* Al₅W (space group P6₃22), Al excess of 0.2 at.%: r2SCAN + dilute-defect thermodynamics (remark: this method missed its lab check on diffusion in compounds; a lower path may exist) Q_eff ∥ c (300 °C, W antisite-vacancy pair, formation + migration) 7.05 eV